Computed values

GFN1-xTB (tight binding) run on orthorhombic molybdenum(VI) sulfide (MoS3) in No. 74, (001)-plane biaxial strain: -2% finished: lowest zone-center optical phonon frequency (negative if imaginary) = 61.08 1/cm
DFT-PBEsol run on rhombohedral ScAl2CNO in No. 166, ε_[11-20] = -1.5%, uniaxial finished: lowest zone-center optical phonon frequency (negative if imaginary) = 109.5 1/cm
rVV10 run on triclinic CH2N4 in No. 1, at 2 GPa finished: lowest zone-center optical phonon frequency (negative if imaginary) = 141.7 1/cm
DFT-r2SCAN run on trigonal ordered Mg0.25Hg0.375Zn0.375Te in No. 156 finished: lowest zone-center optical phonon frequency (negative if imaginary) = 13.93 1/cm, direction-averaged lattice contribution to the thermal conductivity at 300 K = 1.480 W/(m·K), lattice thermal conductivity perpendicular to the c axis at 300 K = 1.815 W/(m·K), average lattice thermal conductivity of the isotopically pure crystal at 300 K = 1.508 W/(m·K)
PET-MAD-S 1.6 (machine-learned potential) run on orthorhombic TiGe in No. 71 finished: lowest zone-center optical phonon frequency (negative if imaginary) = -103.1 1/cm
PET-OMat-S (machine-learned potential) run on T′-La2PdO4 in I4/mmm, on the lattice of La2CuO4 finished: lowest zone-center optical phonon frequency (negative if imaginary) = -124.8 1/cm
DFT-HSE06 run on tetragonal Co2PtPdSi2 in No. 99, +2.25% axial strain along [110] at fixed cross-section finished: lowest zone-center optical phonon frequency (negative if imaginary) = 90.14 1/cm
PET-MAD-S 1.6 (machine-learned potential) run on orthorhombic ZrAuAg2 in No. 25 (remark: doubtful: it relaxed to a cell whose proportions differ from the given one's by over 8%) finished: lowest zone-center optical phonon frequency (negative if imaginary) = 74.25 1/cm
PET-OMat-S+D3(BJ) (machine-learned potential) run on monoclinic ZnTeO4 in No. 13 finished: lowest zone-center optical phonon frequency (negative if imaginary) = 112.6 1/cm
SevenNet-l3i5 (machine-learned potential) run on monoclinic K2CdPbO4 in No. 10 finished: lowest zone-center optical phonon frequency (negative if imaginary) = 69.75 1/cm
DFT-PBEsol run on CaCuN in P42/mmc finished: lowest zone-center optical phonon frequency (negative if imaginary) = 76.51 1/cm, direction-averaged lattice contribution to the thermal conductivity at 300 K = 10.17 W/(m·K), lattice thermal conductivity perpendicular to the c axis at 300 K = 12.92 W/(m·K), lattice thermal conductivity κL along c at 300 K = 4.676 W/(m·K), average lattice thermal conductivity of the isotopically pure crystal at 300 K = 10.39 W/(m·K)
DFT-PBEsol run on cubic Fe3PdP in No. 221 finished: lowest zone-center optical phonon frequency (negative if imaginary) = -127.5 1/cm
PET-OMat-S (machine-learned potential) run on tetragonal YFe2P2 in No. 139 finished: lowest zone-center optical phonon frequency (negative if imaginary) = 161.4 1/cm
PET-OMat-S (machine-learned potential) run on orthorhombic Nb5Pd in No. 65, under biaxial strain of +2% in the (010) plane, other dimensions fixed finished: lowest zone-center optical phonon frequency (negative if imaginary) = 104.5 1/cm
DFT-r2SCAN run on MgCuSe2 in Cm finished: lowest zone-center optical phonon frequency (negative if imaginary) = 49.26 1/cm
MACE-MPA-0 (machine-learned potential) run on trigonal PdNi2InSb in No. 156, at 5 GPa finished: lowest zone-center optical phonon frequency (negative if imaginary) = 76.61 1/cm